Within r²SCAN+rVV10, Mn single atom + 2 V_Se2 (adjacent columns) in free-standing 1H-MoSe2 monolayer (at the preferred binding site) is found to have a normal distance to the central plane of the 2D layer of 1.82 Å, a Bader charge on the Mn atom of 0.88 e, a Hirshfeld magnetic moment of Mn of 4.22 μB, a total spin magnetic moment of 5 μB, a minimum Mn–Se distance of 2.49 Å and a minimum Mn–Mo distance of 2.68 Å.
Within rev-vdW-DF2//r²SCAN+rVV10, the removal of one surface atom as Ge(g) on bare buckled-dimer Ge(100), p(2×2) cell, following sulfur adsorption to 3.1 × 10¹⁴ cm⁻² (surface unit cell of 1.28 nm²) (remark: not checked against measurements; a rebuilt layer, which a real surface needn't reach; an upper bound) is found to have an energy of removal at the most favourable site found, using surface ligands where any are needed of 4.59 eV.